According to harmonic transition-state theory on optB88-vdW//rev-vdW-DF2, the reaction Ti(N(CH3)2)3(Cp)* → Ti(cyclo[CCHCHCHCH])(N(CH3)2)3* + H* on Si-terminated C54-TiSi2(111) precovered with 4.4 I per nm² (supercell area of 1.82 nm²) (remark: the same calculation in rev-vdW-DF2 missed its lab check on clean surfaces' barriers; the layer rearranges into a higher form than its reference, and a lower one may exist; may be too fast, as any rise to the separated fragments isn't counted) has a log10 of the forward rate constant in s⁻¹ (200 °C) of 0.3, a log10 of the forward rate constant in s⁻¹ (300 °C) of 2.1, a log10 of the forward rate constant in s⁻¹ (400 °C) of 3.4 and a log10 of the reaction probability per collision from the gas (300 °C, if the layer doesn't block it) of -9.3.
At the harmonic transition-state theory on optB88-vdW//rev-vdW-DF2 level, decomposition of SiH3N(CH3)2* to N(CH3)2* + SiH3* on t-WSi2(112) with Si termination and a precoverage of 18.5 W/nm² (supercell area of 1.24 nm²) (remark: the same calculation in rev-vdW-DF2 missed its lab check on clean surfaces' barriers; a pose with a barely broken bond is lower; an adsorbed state may be short-lived; it may split as it lands; the barrier may be too high, as the path starts above the reactants' lowest state; the layer is metastable; may be too fast, as any rise to the separated fragments isn't counted; further bonds break past the saddle) shows a log10 of the forward rate constant in s⁻¹ (200 °C) of 1.6, a log10 of the forward rate constant in s⁻¹ (300 °C) of 3.5 and a log10 of the forward rate constant in s⁻¹ (400 °C) of 4.9.
At the harmonic transition-state theory on rev-vdW-DF2 level, the reaction Al(iPr-amd)I* → Al(iPr-amd)* + I* on Al-terminated NiAl(100) (iPr-amd: N,N'-diisopropylacetamidinate) (remark: this method missed its lab check on barriers; the barrier may be far too high, as the top wasn't joined to the reactant; no saddle, as the path falls straight to the products) shows a log10 of the forward rate constant in s⁻¹ (200 °C) of 8.9, a log10 of the forward rate constant in s⁻¹ (300 °C) of 9.6, a log10 of the forward rate constant in s⁻¹ (400 °C) of 10.0 and a log10 of the backward rate constant in s⁻¹ (300 °C, per site at unit coverages) of 7.0.
According to harmonic transition-state theory on rev-vdW-DF2, the reaction Al(CH3)3Cl* → Al(CH3)2Cl* + CH3* on Al-terminated D0₂₃-ZrAl3(110) (remark: this method missed its lab check on barriers) has a log10 of the forward rate constant in s⁻¹ (200 °C) of 9.0, a log10 of the forward rate constant in s⁻¹ (300 °C) of 9.7, a log10 of the forward rate constant in s⁻¹ (400 °C) of 10.1 and a log10 of the backward rate constant in s⁻¹ (300 °C, per site at unit coverages) of 3.9.
According to harmonic transition-state theory on r2SCAN+rVV10//rev-vdW-DF2, the reaction CH3CH2OH* → CH2CH2OH* + H* on Mo(110) precovered with 1.1 PhMe per nm² (1.75 nm² cell) (remark: the same calculation in rev-vdW-DF2 missed its lab check on clean surfaces' barriers) has a log10 of the forward rate constant in s⁻¹ (200 °C) of 5.6, a log10 of the forward rate constant in s⁻¹ (300 °C) of 6.7, a log10 of the forward rate constant in s⁻¹ (400 °C) of 7.5 and a log10 of the backward rate constant in s⁻¹ (300 °C, per site at unit coverages) of 0.7.
At the harmonic transition-state theory on r2SCAN+rVV10//rev-vdW-DF2 level, the reaction Rh(hfac)* → Rh* + hfac* on Rh(100) (hfac: hexafluoroacetylacetonate) (remark: the same calculation in rev-vdW-DF2 missed its lab check on barriers; a bond is so stretched that an adsorbate may be little more than its pieces) shows a log10 of the forward rate constant in s⁻¹ (200 °C) of 9.0, a log10 of the forward rate constant in s⁻¹ (300 °C) of 9.6 and a log10 of the forward rate constant in s⁻¹ (400 °C) of 10.0.
At the harmonic transition-state theory on r2SCAN+rVV10//rev-vdW-DF2 level, CH3CCH2* → CH2CCH2* + H* on Al/Cu-terminated η2-CuAl(001) (axes b < c < a) (remark: the same calculation in rev-vdW-DF2 missed its lab check on barriers) shows a log10 of the forward rate constant in s⁻¹ (200 °C) of 5.6, a log10 of the forward rate constant in s⁻¹ (300 °C) of 6.8, a log10 of the forward rate constant in s⁻¹ (400 °C) of 7.6 and a log10 of the backward rate constant in s⁻¹ (300 °C, per site at unit coverages) of 4.0.
According to harmonic transition-state theory on r2SCAN+rVV10//rev-vdW-DF2, the decomposition of N(CH3)2* to CH3NCH2* + H* over aluminum-terminated Al3Ta(110) with preadsorbed oxygen (8.6 atoms/nm²) (supercell area of 1.4 nm²) (remark: the same calculation in rev-vdW-DF2 missed its lab check on clean surfaces' barriers; the surface itself rearranges; the layer rearranges into a lower form than its reference; the layer has a lower arrangement that the search missed; counts from the reactant's rearranged layer; the search may have missed a lower arrangement of the layer) has a log10 of the forward rate constant in s⁻¹ (200 °C) of -3.3, a log10 of the forward rate constant in s⁻¹ (300 °C) of -0.3 and a log10 of the forward rate constant in s⁻¹ (400 °C) of 1.8.
At the harmonic transition-state theory on RPBE//rev-vdW-DF2 level, the reaction IrCl(CO)3* → Ir(CO)3* + Cl* on Ir(111) precovered with 5.8 NH per nm² (1.03 nm² cell) (remark: a bond is so stretched that an adsorbate may be little more than its pieces; the layer rearranges into a higher form than its reference, and a lower one may exist; the saddle has no imaginary mode on a rigid slab; may be too fast, as any rise to the separated fragments isn't counted) shows a log10 of the forward rate constant in s⁻¹ (200 °C) of 8.8, a log10 of the forward rate constant in s⁻¹ (300 °C) of 9.5 and a log10 of the forward rate constant in s⁻¹ (400 °C) of 10.0.
According to harmonic transition-state theory on rev-vdW-DF2, Cp ligand loss, Al(N(CH3)2)2(C5H5)(ads) → Al(N(CH3)2)2(ads) + C5H5(ads), on the Al-terminated RuAl(100) surface (remark: this method missed its lab check on barriers; an adsorbate's ring lies on the surface, and has nearly left its metal) has a log10 of the forward rate constant in s⁻¹ (200 °C) of 9.7, a log10 of the forward rate constant in s⁻¹ (300 °C) of 10.5 and a log10 of the forward rate constant in s⁻¹ (400 °C) of 11.1.
At the harmonic transition-state theory on rev-vdW-DF2 level, SiH2Br2* → SiHBr2* + H* on Si-terminated ZrSi2(021) (c < a < b) (remark: this method missed its lab check on barriers) shows a log10 of the forward rate constant in s⁻¹ (200 °C) of 12.4, a log10 of the forward rate constant in s⁻¹ (300 °C) of 12.5, a log10 of the forward rate constant in s⁻¹ (400 °C) of 12.6, a log10 of the backward rate constant in s⁻¹ (300 °C, per site at unit coverages) of 1.7 and a log10 of the reaction probability per collision from the gas (300 °C) of -0.2.
According to harmonic transition-state theory on optB88-vdW//rev-vdW-DF2, the reaction Ru(Me-amd)2(CO)2* → Ru(Me-amd)(CO)2* + Me-amd* on Ru(0001) precovered with 7.5 O per nm² (1.59 nm² cell, Me-amd: N,N'-dimethylacetamidinate) (remark: the same calculation in rev-vdW-DF2 missed its lab check on clean surfaces' barriers; the barrier may be far too high, as the path may not begin at the reactant's lowest pose; may be too fast, as any rise to the separated fragments isn't counted) has a log10 of the forward rate constant in s⁻¹ (200 °C) of -3.0, a log10 of the forward rate constant in s⁻¹ (300 °C) of 0.1, a log10 of the forward rate constant in s⁻¹ (400 °C) of 2.4 and a log10 of the reaction probability per collision from the gas (300 °C, if the layer doesn't block it) of 0.0.
At the harmonic transition-state theory on rev-vdW-DF2 level, the reaction Al(N(CH3)2)(Me-amd)* → Al(Me-amd)* + N(CH3)2* on Al-terminated Ni2Al3(10-11) (Me-amd: N,N'-dimethylacetamidinate) (remark: this method missed its lab check on barriers) shows a log10 of the forward rate constant in s⁻¹ (200 °C) of 5.6, a log10 of the forward rate constant in s⁻¹ (300 °C) of 6.7, a log10 of the forward rate constant in s⁻¹ (400 °C) of 7.5 and a log10 of the backward rate constant in s⁻¹ (300 °C, per site at unit coverages) of 5.6.
According to harmonic transition-state theory on RPBE//rev-vdW-DF2, the decomposition of NiCl2* to NiCl* + Cl* over Ni/Si-terminated NiSi(111) in the presence of coadsorbed CH3 (5.2 nm⁻²) (supercell area of 1.16 nm²) (remark: the layer rearranges into a higher form than its reference, and a lower one may exist; it may split as it lands; the barrier may be too high, as the path starts above the reactants' lowest state) has a log10 of the forward rate constant in s⁻¹ (200 °C) of 7.4, a log10 of the forward rate constant in s⁻¹ (300 °C) of 8.3 and a log10 of the forward rate constant in s⁻¹ (400 °C) of 8.9.
At the harmonic transition-state theory on optB88-vdW//rev-vdW-DF2 level, the elementary step MoO2Br2* → MoO2Br* + Br* on Si-terminated MoSi2(112) (tetragonal phase) at an initial Br* coverage of 6.5 nm⁻² (supercell area of 1.24 nm²) (remark: the same calculation in rev-vdW-DF2 missed its lab check on clean surfaces' barriers; the surface itself rearranges; it may split as it lands; the layer has a lower arrangement that the search missed; no saddle, and the path may rise further; may be too fast, as any rise to the separated fragments isn't counted) shows a log10 of the forward rate constant in s⁻¹ (200 °C) of 3.7, a log10 of the forward rate constant in s⁻¹ (300 °C) of 5.2 and a log10 of the forward rate constant in s⁻¹ (400 °C) of 6.3.
According to harmonic transition-state theory on optB88-vdW//rev-vdW-DF2, CHC(O)CHC(O)O* dissociation to CC(O)CHC(O)O* + H* at the (111) surface of platinum (remark: the same calculation in rev-vdW-DF2 missed its lab check on barriers) has a log10 of the forward rate constant in s⁻¹ (200 °C) of 3.6, a log10 of the forward rate constant in s⁻¹ (300 °C) of 5.3, a log10 of the forward rate constant in s⁻¹ (400 °C) of 6.5 and a log10 of the backward rate constant in s⁻¹ (300 °C, per site at unit coverages) of 5.3.
At the harmonic transition-state theory on RPBE//rev-vdW-DF2 level, CH2C_ad → CHC_ad + H_ad on the (010) facet of ScSi terminated by both Sc and Si (axis lengths c < a < b) shows a log10 of the forward rate constant in s⁻¹ (200 °C) of 4.0, a log10 of the forward rate constant in s⁻¹ (300 °C) of 5.6, a log10 of the forward rate constant in s⁻¹ (400 °C) of 6.7 and a log10 of the backward rate constant in s⁻¹ (300 °C, per site at unit coverages) of 5.5.
At the harmonic transition-state theory on r2SCAN+rVV10//rev-vdW-DF2 level, the reaction H2* → 2 H* on Ni-terminated δ-Ni2Si(100) (axes b < a < c) precovered with 2.9 PF3 per nm² (supercell area of 1.05 nm²) (remark: the same calculation in rev-vdW-DF2 missed its lab check on clean surfaces' barriers) shows a log10 of the forward rate constant in s⁻¹ (200 °C) of 10.0, a log10 of the forward rate constant in s⁻¹ (300 °C) of 10.6, a log10 of the forward rate constant in s⁻¹ (400 °C) of 11.0, a log10 of the backward rate constant in s⁻¹ (300 °C, per site at unit coverages) of 10.1 and a log10 of the reaction probability per collision from the gas (300 °C, if the layer doesn't block it) of 0.0.
At the harmonic transition-state theory on rev-vdW-DF2 level, the reaction CH4* → CH3* + H* on Ru/Si-terminated CsCl-type RuSi(110) precovered with 8.2 CH3 per nm² (supercell area of 0.97 nm²) (remark: this method missed its lab check on clean surfaces' barriers; the surface itself rearranges; the barrier may be too high, as the path starts above the reactants' lowest state; the layer rearranges into a higher form than its reference, and a lower one may exist) shows a log10 of the forward rate constant in s⁻¹ (200 °C) of -10.4, a log10 of the forward rate constant in s⁻¹ (300 °C) of -6.9 and a log10 of the forward rate constant in s⁻¹ (400 °C) of -4.4.
At the harmonic transition-state theory on optB88-vdW//rev-vdW-DF2 level, the NH3(a) + Br(a) → NH2(a) + HBr(a) step on the Si termination of HfSi(210) (axis lengths b < c < a) (remark: the same calculation in rev-vdW-DF2 missed its lab check on barriers; a lower path, on which other bonds change too, may exist) shows a log10 of the forward rate constant in s⁻¹ (200 °C, per site at unit coverages) of -9.1, a log10 of the forward rate constant in s⁻¹ (300 °C, per site at unit coverages) of -5.4, a log10 of the forward rate constant in s⁻¹ (400 °C, per site at unit coverages) of -2.7 and a log10 of the backward rate constant in s⁻¹ (300 °C, per site at unit coverages) of 9.4.
According to harmonic transition-state theory on r2SCAN+rVV10//rev-vdW-DF2, the splitting of AlH(CH3)2* into AlH(CH3)* and CH3* on the aluminum-terminated (001) face of theta-CuAl2 after preadsorption of 6.8 iodine atoms per square nanometer (supercell area of 1.46 nm²) (remark: the same calculation in rev-vdW-DF2 missed its lab check on clean surfaces' barriers; the surface itself rearranges; an adsorbed state may be short-lived) has a log10 of the forward rate constant in s⁻¹ (200 °C) of 1.8, a log10 of the forward rate constant in s⁻¹ (300 °C) of 3.6 and a log10 of the forward rate constant in s⁻¹ (400 °C) of 4.8.
At the harmonic transition-state theory on rev-vdW-DF2 level, the reaction AlH3(N(CH3)3)* → AlH3* + N(CH3)3* on Al/Sc-terminated Al3Sc(111) precovered with 2.5 Me-amd per nm² (2.03 nm² cell, Me-amd: N,N'-dimethylacetamidinate) (remark: this method missed its lab check on clean surfaces' barriers; the layer rearranges into a higher form than its reference, and a lower one may exist; it may split as it lands; only an estimate, as no saddle converged; may be too fast, as any rise to the separated fragments isn't counted) shows a log10 of the forward rate constant in s⁻¹ (200 °C) of 9.0, a log10 of the forward rate constant in s⁻¹ (300 °C) of 9.9 and a log10 of the forward rate constant in s⁻¹ (400 °C) of 10.5.
According to harmonic transition-state theory on optB88-vdW//rev-vdW-DF2, SiH2Cl2* → SiH2Cl* + Cl* on Si-terminated TaSi2(10-12) with 9.2 Cl nm⁻² preadsorbed (supercell area of 1.53 nm²) (remark: the same calculation in rev-vdW-DF2 missed its lab check on clean surfaces' barriers; the surface itself rearranges; the layer rearranges into a lower form than its reference; it may split as it lands; the layer has a lower arrangement that the search missed; counts from the reactant's rearranged layer; the top may be too high, as its layer is in a higher form than the reactant's; may include a further rebuilding of the surface; the layer is metastable; only an estimate, as no saddle converged) has a log10 of the forward rate constant in s⁻¹ (200 °C) of -21.8, a log10 of the forward rate constant in s⁻¹ (300 °C) of -16.2 and a log10 of the forward rate constant in s⁻¹ (400 °C) of -12.3.
According to harmonic transition-state theory on r2SCAN+rVV10//rev-vdW-DF2, cyclo[CH(SiI3)CHCHCHCH]* → cyclo[CH(SiI2)CHCHCHCH]* + I* on Co/Si-terminated CoSi2(110) (remark: the same calculation in rev-vdW-DF2 missed its lab check on barriers; DFT didn't follow the whole path) has a log10 of the forward rate constant in s⁻¹ (200 °C) of 7.9, a log10 of the forward rate constant in s⁻¹ (300 °C) of 8.8, a log10 of the forward rate constant in s⁻¹ (400 °C) of 9.5, a log10 of the backward rate constant in s⁻¹ (300 °C, per site at unit coverages) of -6.0 and a log10 of the reaction probability per collision from the gas (300 °C) of 0.0.
According to harmonic transition-state theory on optB88-vdW//rev-vdW-DF2, the reaction Ir(CH3C(O)CHC(CH2)O)(acac)* → Ir(acac)* + CH3C(O)CHC(CH2)O* on Al/Ir-terminated IrAl(110) (acac: acetylacetonate) (remark: the same calculation in rev-vdW-DF2 missed its lab check on barriers) has a log10 of the forward rate constant in s⁻¹ (200 °C) of 7.2, a log10 of the forward rate constant in s⁻¹ (300 °C) of 8.4, a log10 of the forward rate constant in s⁻¹ (400 °C) of 9.2 and a log10 of the backward rate constant in s⁻¹ (300 °C, per site at unit coverages) of 7.2.
At the harmonic transition-state theory on RPBE//rev-vdW-DF2 level, CHCHCH_ads → CHCHC_ads + H_ads on silicon-terminated Mo5Si3(110) (remark: the barrier may be too low, as DFT didn't follow the whole path; the barrier may be far too high, as the path may not begin at the reactant's lowest pose) shows a log10 of the forward rate constant in s⁻¹ (200 °C) of 2.6, a log10 of the forward rate constant in s⁻¹ (300 °C) of 4.5, a log10 of the forward rate constant in s⁻¹ (400 °C) of 5.8 and a log10 of the backward rate constant in s⁻¹ (300 °C, per site at unit coverages) of 5.4.
At the harmonic transition-state theory on r2SCAN+rVV10//rev-vdW-DF2 level, the reaction AlH(iPr-amd)* → Al(iPr-amd)* + H* on Co(0001) (iPr-amd: N,N'-diisopropylacetamidinate) (remark: the same calculation in rev-vdW-DF2 missed its lab check on barriers; its magnetic state may differ from rev-vdW-DF2's) shows a log10 of the forward rate constant in s⁻¹ (200 °C) of 8.5, a log10 of the forward rate constant in s⁻¹ (300 °C) of 9.3 and a log10 of the forward rate constant in s⁻¹ (400 °C) of 9.8.